Calculated properties

Formula  Space group  Functional  Largest local moment [μ_B]  Volume magnetization μ_0M [T]  Energy of the lowest non-ferromagnetic order relative to the ferromagnetic state [meV per magnetic atom]
SnPdF6  Fm-3m  HSE06  1.51  0.00  -19